compound, symmetry, method, calculated density [g/cm3], E_hull (compound itself excluded from the hull) [meV per atom], E_coh [eV/atom]
Zn2Sn2Sb3P, C2, r2SCAN+rVV10, 5.54, 21, 2.89